Si(100)-(2×1), with one Br on each dimer atom, one impact of a neutral 25 eV Br atom, incident along the normal, aimed at a point 0.1 Å from the highest Si atom, on a line that passes 0.77 Å from Br 2.1 Å above the top and 0.10 Å from Si at the top, slab at 0 K, depths below the host's highest atom, negative above it
functional: r²SCAN molecular dynamics
remark: one trajectory, not a mean
depth of the projectile at t = 47.8 fs: -3.04 Å
depth of the projectile at t = 63.9 fs: -2.70 Å
depth of the projectile at t = 160.2 fs: -1.33 Å
depth of the projectile at t = 285.5 fs: -1.53 Å
depth of the projectile at t = 369.5 fs: -2.58 Å
depth of the projectile at t = 495.2 fs: -2.56 Å

chlorinated m-HfO$_2$(-111) with 2.3 on-top Cl and 6.9 bridge-site Cl per nm², one impact of a neutral 15 eV Ar atom, perpendicular incidence, impact site 0.1 Å from the centre of the largest hollow among the top atoms, path missing O (0.6 Å below the top) by 0.14 Å and Hf (0.1 Å below the top) by 1.89 Å, slab temperature 0 K, depth origin at the host's highest atom, increasing downward
functional: r²SCAN molecular dynamics
remark: one trajectory, not a mean
depth of the projectile at t = 1.3 fs: -4.84 Å
depth of the projectile at t = 8.9 fs: -4.19 Å
depth of the projectile at t = 16.6 fs: -3.54 Å
depth of the projectile at t = 24.3 fs: -2.91 Å
depth of the projectile at t = 32.3 fs: -2.29 Å
depth of the projectile at t = 43.1 fs: -1.59 Å